First-principles data

When the reaction Mo(PhEt)2 → C16H19Mo* + H* (by C-H scission; Mo(PhEt)2 = bis(ethylbenzene)molybdenum) at a full inhibitor layer of butanethiol (bound by BuSH → C4H9S* + ½ H2; 5.9 per nm²), less one molecule per cell, on clean (110) surface of molybdenum (1.54 nm² supercell, gas pressure 10 Pa) is calculated with transition-state theory on optB88-vdW//r2SCAN+rVV10 (remark: not checked against measurements; a structure isn't fully relaxed; an unconfirmed saddle; assumes that the H is carried off; with estimated vibrations), the log10 of the net turnover frequency in s⁻¹ at 150 °C, neglecting competing reactions is -11.9, the log10 of the net turnover frequency in s⁻¹ at 250 °C, neglecting competing reactions is -10.1 and the log10 of the net turnover frequency in s⁻¹ at 350 °C, neglecting competing reactions is -8.8.

We ran transition-state theory on HSE06-D3(BJ)//r2SCAN+rVV10 on the reaction O-[C5H10F3Si]* + Ru(EtCp)2 → O-Ru(EtCp)* + [C5H10F3Si]EtCp (Ru(EtCp)2 = bis(ethylcyclopentadienyl)ruthenium) at a full inhibitor layer of (dimethylamino)dimethyl(3,3,3-trifluoropropyl)silane (bound by SiMe2(C2H4CF3)(NMe2) + H* → SiC5H10F3* + C2H7N; 0.7 per nm²) on amorphous SiO2 with a methylated surface, used as a model of SiOCH, having 2.8 Si-CH3 and 1.4 OH per square nanometer (1.45 nm² supercell, gas pressure 10 Pa) (remark: not checked against measurements; a higher saddle may lie on the way; from a constrained structure, not a true saddle; one patch of a glass that a learned potential made; the slab may have a lower form; with estimated vibrations) and found that its log10 of the net turnover frequency in s⁻¹ at 150 °C, neglecting competing reactions is -39.4, its log10 of the net turnover frequency in s⁻¹ at 250 °C, neglecting competing reactions is -31.0 and its log10 of the net turnover frequency in s⁻¹ at 350 °C, neglecting competing reactions is -25.4.

When the reaction [C2H3O2]* + Ru(EtCp)2 → EtCp* + [C2H3O2]Ru(EtCp)* (Ru(EtCp)2 = bis(ethylcyclopentadienyl)ruthenium) at a full inhibitor layer of acetic acid (bound by AcOH → C2H3O2* + ½ H2; 7.6 per nm²), less one molecule per cell, on clean (0001) surface of ruthenium (1.57 nm² supercell, gas pressure 10 Pa) is calculated with transition-state theory on r2SCAN+rVV10 (remark: not checked against measurements; from a constrained structure, not a true saddle; the final products' energy is unknown; with estimated vibrations), the log10 of the net turnover frequency in s⁻¹ at 150 °C, neglecting competing reactions is -46.3, the log10 of the net turnover frequency in s⁻¹ at 250 °C, neglecting competing reactions is -37.8 and the log10 of the net turnover frequency in s⁻¹ at 350 °C, neglecting competing reactions is -32.0.

We ran transition-state theory on rev-vdW-DF2//r2SCAN+rVV10 on the reaction O-[C3H9Si]* + MoO2Cl2 → O-MoOCl2(O[C3H9Si])* at a full inhibitor layer of (diethylamino)trimethylsilane (bound by SiMe3(NEt2) + H* → SiC3H9* + C4H11N; 2.7 per nm²) on a-Al2O3 slab with 7.2 surface OH per nm² (1.11 nm² supercell, gas pressure 10 Pa) (remark: not checked against measurements; one patch of a glass that a learned potential made; the product can fall back, so it assumes a further step that takes 1 s; the slab has a lower form; with estimated vibrations) and found that its log10 of the net turnover frequency in s⁻¹ at 250 °C, neglecting competing reactions is -11.0, its log10 of the net turnover frequency in s⁻¹ at 400 °C, neglecting competing reactions is -11.7 and its log10 of the net turnover frequency in s⁻¹ at 550 °C, neglecting competing reactions is -12.2.

We ran transition-state theory on rev-vdW-DF2//r2SCAN+rVV10 on the reaction N-H* + B2H6 → N-B2H5* + H2 on amorphous Si3N4 with 4.3 NH2 and 4.3 NH per 100 Å² of surface (1.16 nm² supercell, gas pressure 10 Pa) (remark: this method missed its lab check on sticking probabilities; a higher saddle may lie on the way; its edge-sharing tetrahedra may be unusually reactive; one patch of a glass that a learned potential made; other bonds change too; the saddle may be that of another motion; the slab has a lower form; with estimated vibrations) and found that its log10 of the net turnover frequency in s⁻¹ at 150 °C, neglecting competing reactions is -16.4, its log10 of the net turnover frequency in s⁻¹ at 250 °C, neglecting competing reactions is -13.0, its log10 of the net turnover frequency in s⁻¹ at 350 °C, neglecting competing reactions is -10.7 and its log10 of the net turnover frequency in s⁻¹ at 450 °C, neglecting competing reactions is -9.0.

When the reaction C2H3O2* + H2 → AcOH + H* at a full inhibitor layer of acetic acid (bound by AcOH + OH* → C2H3O2* + H2O; 4.1 per nm²) on a-TiO2 slab with 4.1 surface OH per nm² (1.46 nm² supercell, gas pressure 10 Pa) is calculated with transition-state theory on rev-vdW-DF2//r2SCAN+rVV10 (remark: r2SCAN+rVV10 missed its lab check on layers' densities and losses; a higher saddle may lie on the way; one patch of a glass that a learned potential made; the loss may only thin the layer), the log10 of the net turnover frequency in s⁻¹ at 150 °C, neglecting competing reactions is -18.8, the log10 of the net turnover frequency in s⁻¹ at 250 °C, neglecting competing reactions is -13.7, the log10 of the net turnover frequency in s⁻¹ at 350 °C, neglecting competing reactions is -10.4 and the log10 of the net turnover frequency in s⁻¹ at 450 °C, neglecting competing reactions is -8.1.

We ran transition-state theory on r2SCAN+rVV10 on the reaction O-H* + Ru(tmm)(CO)3 → O-Ru(CO)3(tmm·H)* (Ru(tmm)(CO)3 = tricarbonyl(trimethylenemethane)ruthenium) at a full inhibitor layer of (dimethylamino)trimethylsilane (bound by SiMe3(NMe2) + H* → SiC3H9* + C2H7N; 2.7 per nm²), less one molecule per cell, on model native oxide of W: a-WO3, 4.1 OH nm⁻² (1.46 nm² supercell, gas pressure 10 Pa) (remark: not checked against measurements; a higher saddle may lie on the way; no saddle was found; one patch of a glass that a learned potential made; the product can fall back, so it assumes a further step that takes 1 s; the products lie above the transition state; with estimated vibrations) and found that its log10 of the net turnover frequency in s⁻¹ at 150 °C, neglecting competing reactions is -26.8, its log10 of the net turnover frequency in s⁻¹ at 250 °C, neglecting competing reactions is -24.4 and its log10 of the net turnover frequency in s⁻¹ at 350 °C, neglecting competing reactions is -22.7.

When the reaction RuO4 → RuO3* + O* at a full inhibitor layer of benzenethiol (bound by PhSH → C6H5S* + ½ H2; 5.4 per nm²) on bare Cu(111) (1.48 nm² cell, gas at 10 Pa) is calculated with transition-state theory on optB88-vdW//r2SCAN+rVV10 (remark: not checked against measurements; from a constrained structure, not a true saddle; the adsorbed precursor is ionized, so this holds only at about one per cell; the final products' energy is unknown; the top may be a constrained point on the way into the layer; with estimated vibrations), the log10 of the net turnover frequency in s⁻¹ at 150 °C, neglecting competing reactions is -36.7, the log10 of the net turnover frequency in s⁻¹ at 250 °C, neglecting competing reactions is -29.5 and the log10 of the net turnover frequency in s⁻¹ at 350 °C, neglecting competing reactions is -24.7.

We ran transition-state theory on r2SCAN+rVV10 on the reaction SiH3(NiPr2) → SiH2(NiPr2)* + H* (SiH3(NiPr2) = (diisopropylamino)silane) at a full inhibitor layer of butanethiol (bound by BuSH → C4H9* + S* + ½ H2; 2.7 per nm²) on clean (110) surface of tungsten (1.48 nm² supercell, gas pressure 10 Pa) (remark: not checked against measurements; a higher saddle may lie on the way; the inhibitors move aside, over an unknown barrier; with estimated vibrations) and found that its log10 of the net turnover frequency in s⁻¹ at 150 °C, neglecting competing reactions is 4.3, its log10 of the net turnover frequency in s⁻¹ at 250 °C, neglecting competing reactions is 4.3 and its log10 of the net turnover frequency in s⁻¹ at 350 °C, neglecting competing reactions is 4.3.

When the reaction [C5H9O2]* + HfCp(NMe2)3 → NMe2* + [C5H9O2]Hf(C5H5)(NMe2)2* (HfCp(NMe2)3 = (cyclopentadienyl)tris(dimethylamido)hafnium) at a full inhibitor layer of pivalic acid (bound by tBuCOOH + OH* → C5H9O2* + H2O; 3.3 per nm²) on a-HfO2 slab with 6.7 surface OH per nm² (1.19 nm² supercell, gas pressure 10 Pa) is calculated with transition-state theory on ωB97M-V//r2SCAN+rVV10 (remark: not checked against measurements; from a constrained structure, not a true saddle; one patch of a glass that a learned potential made; the final products' energy is unknown; with estimated vibrations), the log10 of the net turnover frequency in s⁻¹ at 150 °C, neglecting competing reactions is -29.2, the log10 of the net turnover frequency in s⁻¹ at 250 °C, neglecting competing reactions is -25.0 and the log10 of the net turnover frequency in s⁻¹ at 350 °C, neglecting competing reactions is -22.2.

When the reaction PH3 → PH2* + H* on Si0.5Ge0.5(100)-p(2×2) (bare surface, buckled dimers) (1.22 nm² supercell, gas pressure 10 Pa) is calculated with transition-state theory on optB88-vdW//r2SCAN+rVV10 (remark: r2SCAN+rVV10 missed its lab check on sticking probabilities; a by-product's leaving isn't counted; a lower path may exist; one random arrangement of the alloy; the product can fall back, so it assumes a further step that takes 1 s), the log10 of the net turnover frequency in s⁻¹ at 150 °C, neglecting competing reactions is 4.1, the log10 of the net turnover frequency in s⁻¹ at 250 °C, neglecting competing reactions is 1.6, the log10 of the net turnover frequency in s⁻¹ at 350 °C, neglecting competing reactions is -0.4 and the log10 of the net turnover frequency in s⁻¹ at 450 °C, neglecting competing reactions is -1.9.

When the reaction O-[C3H9Si]* + MoO2Cl2 → O-MoOCl2(O[C3H9Si])* at a full inhibitor layer of (dimethylamino)trimethylsilane (bound by SiMe3(NMe2) + H* → SiC3H9* + C2H7N; 2.5 per nm²), less one molecule per cell, on amorphous Si2N2O with surface coverages of 1.7 nm⁻² for NH2, 3.4 nm⁻² for OH and 3.4 nm⁻² for NH (1.18 nm² supercell, gas pressure 10 Pa) is calculated with transition-state theory on rev-vdW-DF2//r2SCAN+rVV10 (remark: not checked against measurements; an unconfirmed saddle; its edge-sharing tetrahedra may be unusually reactive; one patch of a glass that a learned potential made; the product can fall back, so it assumes a further step that takes 1 s; the slab has a lower form; with estimated vibrations), the log10 of the net turnover frequency in s⁻¹ at 250 °C, neglecting competing reactions is -14.2, the log10 of the net turnover frequency in s⁻¹ at 400 °C, neglecting competing reactions is -13.5 and the log10 of the net turnover frequency in s⁻¹ at 550 °C, neglecting competing reactions is -13.7.

When the reaction [C2H6N]* + RuCp2 → C5H5* + [C2H6N]Ru(C5H5) (RuCp2 = bis(cyclopentadienyl)ruthenium) at a full inhibitor layer of bis(dimethylamino)dimethylsilane (bound by SiMe2(NMe2)2 → SiC4H12N* + C2H6N*; 1.1 per nm²), less one molecule per cell, on clean TiN(100) surface (1.78 nm² supercell, gas pressure 10 Pa) is calculated with transition-state theory on rev-vdW-DF2//r2SCAN+rVV10 (remark: not checked against measurements; from a constrained structure, not a true saddle; the final products' energy is unknown; with estimated vibrations), the log10 of the net turnover frequency in s⁻¹ at 150 °C, neglecting competing reactions is -41.5, the log10 of the net turnover frequency in s⁻¹ at 250 °C, neglecting competing reactions is -33.5 and the log10 of the net turnover frequency in s⁻¹ at 350 °C, neglecting competing reactions is -28.1.

We ran transition-state theory on HSE06-D3(BJ)//r2SCAN+rVV10 on the reaction O-H* + Mo(NtBu)2(NMe2)2 → O-Mo(NtBu)(NHtBu)(NMe2)2* (Mo(NtBu)2(NMe2)2 = bis(tert-butylimido)bis(dimethylamido)molybdenum) on a-Ta2O5 slab with 4.7 surface OH per nm² (1.27 nm² supercell, gas pressure 10 Pa) (remark: r2SCAN+rVV10 missed its lab check on sticking probabilities; a lower, reacted state exists; crowded by its periodic images; one patch of a glass that a learned potential made; the product can fall back, so it assumes a further step that takes 1 s; the slab has a lower form; with estimated vibrations) and found that its log10 of the net turnover frequency in s⁻¹ at 150 °C, neglecting competing reactions is -0.7, its log10 of the net turnover frequency in s⁻¹ at 250 °C, neglecting competing reactions is -0.6, its log10 of the net turnover frequency in s⁻¹ at 350 °C, neglecting competing reactions is -2.7 and its log10 of the net turnover frequency in s⁻¹ at 450 °C, neglecting competing reactions is -4.8.

When the reaction SiMe3(NMe2) → SiMe3* + NMe2* (SiMe3(NMe2) = (dimethylamino)trimethylsilane) on amorphous MoO3 with 4.1 OH per nm² (a model of molybdenum's native oxide) (1.46 nm² cell, gas at 10 Pa) is calculated with transition-state theory on optB88-vdW//r2SCAN+rVV10 (remark: r2SCAN+rVV10 missed its lab check on sticking probabilities; a lower, reacted state exists; an electron probably moves on adsorption; one patch of a glass that a learned potential made; the adsorbed molecule is an ion; the product can fall back, so it assumes a further step that takes 1 s; with estimated vibrations), the log10 of the net turnover frequency in s⁻¹ at 150 °C, neglecting competing reactions is -6.1, the log10 of the net turnover frequency in s⁻¹ at 250 °C, neglecting competing reactions is -5.5, the log10 of the net turnover frequency in s⁻¹ at 350 °C, neglecting competing reactions is -5.3 and the log10 of the net turnover frequency in s⁻¹ at 450 °C, neglecting competing reactions is -6.5.

We ran transition-state theory on optB88-vdW//r2SCAN+rVV10 on the reaction O-H* + SiMe2(NMe2)2 → O-SiMe2(NMe2)* + HNMe2 (SiMe2(NMe2)2 = bis(dimethylamino)dimethylsilane) on disordered RuO2 adlayer on Ru(0001) with surface OH coverage of 3.8 per nm² (model of native RuOx on Ru) (1.57 nm² supercell, gas pressure 10 Pa) (remark: r2SCAN+rVV10 missed its lab check on sticking probabilities; a higher saddle may lie on the way; includes a change of the surface's moments; includes a rearrangement of the surface; its electronic state is in doubt; one patch of a glass that a learned potential made; with estimated vibrations) and found that its log10 of the net turnover frequency in s⁻¹ at 150 °C, neglecting competing reactions is 4.3, its log10 of the net turnover frequency in s⁻¹ at 250 °C, neglecting competing reactions is 4.3, its log10 of the net turnover frequency in s⁻¹ at 350 °C, neglecting competing reactions is 4.2 and its log10 of the net turnover frequency in s⁻¹ at 450 °C, neglecting competing reactions is 4.0.